{"formula": "NaAlMo2O8", "sg": "P-3m1", "xc": "LC-ωPBE", "remark": "without LO-TO splitting", "top zone-centre optical mode [cm^-1]": 1066}
{"formula": "lanthanum silver zinc antimonide (LaAgZnSb₂)", "sg": "P3m1", "xc": "PBEsol", "remark": "without LO-TO splitting", "top zone-centre optical mode [cm^-1]": 170}